{"compound": "HfZrO₄", "space_group": "P1̄", "system": "Ta at an interstitial site, alloy with ordered site occupancies", "method": "r2SCAN with HSE06 band edges", "remark": "a lower state may be missing; spin-orbit coupling matters here, and is left out; less sure for a partly filled d or f shell; the host's gap may be too narrow", "transition level above valence band (+1/0) [eV]": 4.41, "transition level below conduction band (+1/0) [eV]": 0.97}
{"compound": "a-HfO₂/a-InGa₃Zn₂O₈ stack", "system": "O atom (bonded to 1 Ga at 2.00 Å and 3 Hf at 2.10 to 2.31 Å; 2.4 Å from the defect's centre; 1.5 Å into the amorphous HfO2 from the interface) at an O vacancy (charge 0; 2.0 Å into the amorphous HfO2 from the interface) in a stack", "method": "HSE06", "remark": "one small model of the interface; this charge may be bound only by the small cell", "intrinsic-atomic-orbital (IAO) charge of O (ground state) [e]": -0.76}
{"compound": "outward diffusion of H at the Ru(10-11) surface", "system": "the most weakly bound atom of an adsorbed layer of 10.6 H atoms/nm² (7 per cell), with the others left on the surface, from its most stable site 2.15 to 4.3 Å deep to that up to 2.15 Å deep", "method": "rev-vdW-DF2", "remark": "not checked against measurements", "overall barrier (without zero-point energy) [eV]": 0.81, "zero-point correction to the barrier [eV]": 0.05, "rate prefactor (300 °C) [s⁻¹]": 8.9e+12}
{"compound": "reaction Ir(cod)(Cp)* + O* → Ir(cyclo[CCHCHCHCH])(cod)* + OH* on Ir(100)", "system": "cod: 1,5-cyclooctadiene", "method": "r2SCAN+rVV10//rev-vdW-DF2", "remark": "this method puts whole depositions too far uphill; an adsorbate's ring lies on the surface, and has nearly left its metal", "reaction energy (each species adsorbed separately) [eV]": -4.03}
{"compound": "Mo(C₆H₆)₂* → Mo(C₆H₆)* + C₆H₆* on tetragonal MoSi₂(112) (Si-terminated) with 3.6 N(CH₃)₂/nm² preadsorbed", "system": "surface cell area 1.65 nm²", "method": "RPBE//rev-vdW-DF2", "remark": "the barrier may be too high, as the path starts above the reactants' lowest state; the clean surface's value is doubtful; only an estimate, as no saddle converged; it binds differently on the clean surface", "energy of the transition state less that on the clean surface, both relative to the gas [eV]": 2.39}
{"compound": "adsorbate-free Rh(111)", "system": "N atom (in C2H5N; bonded to 2 C, and to 2 Rh of the surface) of the adsorbed product of the step NMe2* → MeN=CH2* + H* (earlier: NMe2 is adsorbed alone), adsorption density 1.01 nm⁻²", "method": "r2SCAN ΔSCF on r2SCAN+rVV10 geometries", "remark": "not checked against measurements; the product may have lower forms", "core-level N 1s binding-energy shift (relative to N bonded to H and 2 C in gaseous HNMe2, after adding the adsorbate-free surface's work function) [eV]": -1.50, "initial-state part of the N 1s shift (relative to N bonded to H and 2 C in gaseous HNMe2, after adding the adsorbate-free surface's work function) [eV]": 2.92, "final-state (screening) part of the N 1s shift (relative to N bonded to H and 2 C in gaseous HNMe2, after adding the adsorbate-free surface's work function) [eV]": -4.42}
{"compound": "α-cristobalite SiO2(101) with 4.9 single silanols per nm²", "system": "surface O atom (bonded to Si, and to Sb of the adsorbate; 0.4 Å below the adsorbate-free surface's top heavy atom) beside the adsorbed product of the step O-Sb(NMe2)2* + H2O → O-Sb(NMe2)(OH)* + HNMe2 (earlier: Sb(NMe2)3 binds at O-H and loses NMe2 as HNMe2), coverage 0.61 per nm²", "method": "PBEsol ΔSCF on r2SCAN+rVV10 geometries", "remark": "its lab check passed, but had no case like this; the product may have lower forms; less sure, as electrons probably drifted into a level that the hole pulls down", "core-level O 1s binding energy (from the vacuum level of the adsorbate-free surface, calibrated to one measured line) [eV]": 537.26, "core-level O 1s binding-energy shift (relative to the substrate's own line) [eV]": -0.68}
{"compound": "amorphous In-Ga-Zn oxide (In:Ga:Zn = 4:1:1)", "system": "In atom (bonded to 5 O and 1 H; to 6 O without the defect; 1.89 Å from the defect) at an O vacancy with one H 4.1 Å away (charge -1; as H on metal; the missing O was bonded to 3 In and 1 Ga; the metals nearest to the vacant site are In at 1.6 Å, In at 1.7 Å, In at 2.5 Å, In at 3.3 Å and In at 3.4 Å)", "method": "r2SCAN", "remark": "not checked against measurements; a learned potential made the glass; it may ionize in a larger cell; metals trap two of the electrons, and in HSE06 such forms are almost never as stable as charge +1; without the cell's charged background, about 0.2 eV higher per unit of positive charge; with the core hole its sign may differ", "initial-state In 1s binding-energy shift (relative to its element's mean in the defect-free film) [eV]": -0.15, "initial-state In 1s binding-energy shift (relative to the same atom without the defect) [eV]": 0.07}
{"compound": "monoclinic HfO2", "space_group": "P21/c", "system": "W on Hf's site next to a vacancy of O, charge 0, spin 1, on the O site with 4 Hf at a mean 2.20 Å, about C1 symmetry, nucleus: Hf with 7 O at 2.04 to 2.25 Å, 3.4 Å from the atom with the most spin", "method": "HSE06", "net spin on the atom (in its Voronoi cell) [electrons]": 0.006, "net s spin on the atom (in its PAW sphere) [electrons]": 0.001, "net d spin on the atom (in its PAW sphere) [electrons]": 0.005}
{"compound": "gaseous Co(allyl)", "system": "name: (allyl)cobalt", "method": "binary-encounter-Bethe (BEB) theory on G0W0 levels//ωB97X-D3(BJ)", "remark": "not checked against measurements", "peak total electron-impact ionization cross section [Å²]": 13.7, "electron energy at the peak of the ionization cross section [eV]": 78}
{"compound": "gas-phase Cp protonolysis CpRh(CH2=CHCH=CH2) + HBr → Rh(CH₂CHCHCH₂)Br + CpH", "method": "ωB97X-D3(BJ)", "reaction entropy at 298 K and 1 bar [J/(mol K)]": 42.7, "zero-point contribution to the reaction enthalpy [kJ/mol]": 7.7}
{"compound": "sapphire (Al₂O₃)", "system": "pair made of a C-for-Al substitution and a Hf-for-Al substitution, charge +2, atom: O with 1 C at 1.30 Å and 1 Al at 2.01 Å, 1.3 Å from the defect", "method": "r2SCAN", "Bader charge of O (ground state) [e]": -1.37, "change in the Bader charge of O (from the perfect crystal) [e]": 0.30}
{"compound": "splitting of adsorbed Ta(CH₃O)₄(NH) into adsorbed Ta(CH₃O)₄N and one hydrogen adatom on the nitrogen-terminated (101̄1) plane of epsilon-phase TaN", "method": "optB88-vdW//rev-vdW-DF2", "remark": "this method puts whole depositions too far uphill", "reaction energy (each species adsorbed separately) [eV]": -0.88}
{"compound": "ZrSiO₄", "space_group": "I4₁/amd", "system": "pair made of a F-for-O substitution and a vacancy on the O sublattice, charge -2, spin 1/2, about Cs symmetry, nucleus: O with 1 Si at 1.62 Å and 2 Zr at 2.13 to 2.26 Å, 3.88 Å from the atom with the most spin, mean of 2 alike", "method": "PBEsol on HSE06 geometries", "isotropic ¹⁷O hyperfine coupling a [MHz]": -11.2, "axial ¹⁷O hyperfine coupling b (A∥ = a + 2b) [MHz]": -1.48, "net spin on the atom (in its Voronoi cell) [electrons]": 0.024}
{"compound": "amorphous In-Ga-O with In:Ga = 2:1", "system": "In atom (bonded to 6 O at 2.10 to 2.60 Å), defect-free, melt-quenched sample 3", "method": "LAK on r2SCAN geometries", "remark": "such values missed their lab check, which had only other elements; a learned potential made the glass", "quadrupole coupling C_Q of ¹¹⁵In [MHz]": 116}
{"compound": "gaseous Pd(OH)(hfac)⁻", "system": "doublet, anion of: (hexafluoroacetylacetonato)(hydroxo)palladium", "method": "ωB97X-D3(BJ)", "Hirshfeld charge on the Pd atom [e]": 0.39, "Hirshfeld charge on the hydroxo ligand [e]": -0.56, "Hirshfeld charge on the hexafluoroacetylacetonato ligand [e]": -0.82, "Hirshfeld spin population on the Pd atom": 0.86, "Hirshfeld spin population on the hydroxo ligand": 0.07, "Hirshfeld spin population on the hexafluoroacetylacetonato ligand": 0.07}